{"formula": "interstitial oxygen in amorphous indium zinc oxide (In:Zn = 1:1)", "case": "charge 0, as a peroxide ion, with O bonded to Zn at 1.99 Å, In at 2.13 Å, Zn at 2.46 Å, and O bonded to Zn at 1.94 Å, In at 2.42 Å", "xc": "r²SCAN", "remark": "a learned potential made the glass", "highest harmonic vibrational frequency of the defect atoms (host fixed) [cm^-1]": 843, "mean QTAIM charge of those O atoms [e]": -0.71}
{"formula": "monoclinic ZrO2", "sg": "P21/c", "case": "Ga on Zr's site next to a vacancy of O, charge -2, spin 1/2, on the O site with 3 Zr at a mean 2.09 Å, about C1 symmetry", "xc": "HSE", "net unpaired spin on all gallium atoms combined [electrons]": 0.06, "net unpaired spin on all oxygen atoms combined [electrons]": 0.29, "net unpaired spin on all zirconium atoms combined [electrons]": 0.65}
{"formula": "(In, Mo) co-doped rutile TiO2 with 2 In and 1 Mo on Ti sites in 16 formula units", "case": "lowest arrangement found, stress-free, space group P1, the ideal rutile cell's axes a ≤ b", "xc": "PBEsol on r2SCAN+rVV10 geometries", "remark": "not checked against measurements; the rutile cell can't hold a distortion that may lower it", "avg. Ti Born effective charge (BEC, aa component) [e]": 5.90, "average Ti Born charge Z* parallel to b [e]": 5.89, "mean Born effective charge Z*_cc of Ti [e]": 7.13, "avg. In Born effective charge (BEC, aa component) [e]": 3.93, "average In Born charge Z* parallel to b [e]": 3.89, "mean Born effective charge Z*_cc of In [e]": 3.96}
{"formula": "amorphous In-Zn oxide (In:Zn = 2:1)", "case": "O atom (bonded to 3 In at 2.06 to 2.14 Å), defect-free, quenched sample 8", "xc": "HSE06 on r2SCAN geometries", "remark": "such values missed their lab check; a learned potential made the glass", "C_Q(¹⁷O) [MHz]": 5.17}
{"formula": "Ge-I", "case": "B_Ge-Bi_Ge associate, at the measured lattice, charge 0", "xc": "r²SCAN", "remark": "such values missed their lab check; one k-point can split like atoms by about 0.3 eV", "Ge 2p ΔBE (initial state, defective minus perfect crystal, 3-atom average at 2.7 Å from the defect center) [eV]": -0.06, "Ge 2p ΔBE (initial state, defective minus perfect crystal, 3-atom average at 3.4 Å from the defect center) [eV]": 0.17, "Ge 2p ΔBE (initial state, defective minus perfect crystal, 5-atom average at 4.0 Å from the defect center) [eV]": 0.00, "Ge 2p ΔBE (initial state, defective minus perfect crystal, 3-atom average at 4.8 Å from the defect center) [eV]": -0.08, "Ge 2p E_B(defective) − E_B(pristine) in the initial-state picture for an atom 5.3 Å from the defect centre [eV]": 0.08, "Ge 2p E_B(defective) − E_B(pristine) in the initial-state picture for an atom 5.6 Å from the defect centre [eV]": -0.08}
{"formula": "Y2O3 with an amorphous structure", "case": "reaction Y-O + HCl → Y-Cl + H-O of one molecule with one Y-O bond, at one 2.23 Å bond picked as typical, with the attacked Y bonded to 6 O, and the leaving O to 4 Y at angles of 104°, 110° and 115° to the bond", "xc": "rev-vdW-DF2 on r2SCAN+rVV10 geometries", "remark": "the same calculation in r2SCAN+rVV10 missed its lab check on reaction energies; a learned potential made the glass; other bonds change too; the search is unsure in glasses with a metal; the molecule falls apart with no barrier; the attacked bond doesn't fully break; counted from a lower form of the glass", "E(product) − E(empty glass) − E(free molecule) [eV]": -0.38}
{"formula": "wurtzite GaN", "sg": "P63mc", "case": "Cd_Ga-Li_i associate, charge +1, spin 1/2, about Cs symmetry, nucleus: Ga with 4 N at 1.94 to 1.95 Å, 3.49 Å from the atom with the most spin", "xc": "HSE", "remark": "the isotropic part lacks core polarization", "isotropic hf interaction constant a of ⁶⁹Ga [MHz]": -21.0, "anisotropic part (A∥ − a_iso)/2 of the ⁶⁹Ga hyperfine interaction [MHz]": 0.44}
{"formula": "chlorine-terminated (101) surface of α-cristobalite SiO2 with 4.9 Cl atoms/nm²", "case": "C atom (in CH3; bonded to 3 H, and to Si of the surface) of reacted GaMe3 (split into C2H6ClGa (with Cl from the slab, with no bond to the surface) and CH3 (on Si)), coverage 0.61 per nm²", "xc": "PBEsol ΔSCF on r2SCAN+rVV10 geometries", "remark": "not checked against measurements; other products may be lower", "C 1s core-level shift (CLS) referenced to C with 3 H and one Ga as bonded neighbors in the free TMGa molecule [eV]": -0.05}
{"formula": "amorphous ternary oxide containing indium and gallium in a mole ratio of 2 to 1", "case": "O atom (bonded to 3 In and 1 Ga; 3.20 Å from the defect) at an O vacancy (charge 0; the missing O was bonded to 2 In and 1 Ga; nearest metals In at 1.9 Å, In at 2.1 Å, Ga at 2.2 Å, In at 3.6 Å and In at 3.6 Å)", "xc": "LAK on r2SCAN geometries", "remark": "such values missed their lab check; a learned potential made the glass; it may ionize in a larger cell", "C_Q(¹⁷O) [MHz]": 2.01}
{"formula": "C1 Hf1", "sg": "Fm-3m", "case": "in tension along [111], other stresses relaxed", "xc": "r²SCAN", "minimum acoustic wave modulus ρv_min² (12.5% strain in tension) [GPa]": 87.4, "minimum acoustic wave modulus ρv_min² (15% strain in tension) [GPa]": 62.1}
{"formula": "otherwise clean Si(001)-2×1", "case": "reaction SnCl3* → SnCl2* + Cl* (decomposition of an adsorbed fragment; the group's Cl moves to a surface Si atom that is three or more bonds from its site, and its Sn atom bonds to a surface Si atom that is three or more bonds from its site) at neighbouring atoms of two dimers in one row (Si-SnCl3 and Si-Cl), 2.36 nm² cell", "xc": "HSE06-D3(BJ)//r2SCAN+rVV10", "remark": "its electronic state is in doubt; its k-points omit Γ, so the gap may be too wide; the surface rearranged as it relaxed", "theoretical energy gap of the thin slab including surface states at the reaction's saddle point [eV]": 0.40}
{"formula": "Si-Br bond scission by HF in the halogen-etched Si model cluster SiH2(SiH3)-Br in water", "case": "3 further explicit waters, etchant at 1 mol/L, associative path", "xc": "LC-ωPBE-D3(BJ)/SMD//B3LYP-D4", "remark": "this method missed its lab check; no saddle was found, so a constrained structure stands in for it", "ΔG(isolated reactants → transition state 2) for cleavage of the Si–Br bond at 25 °C [kJ mol⁻¹]": 4.9}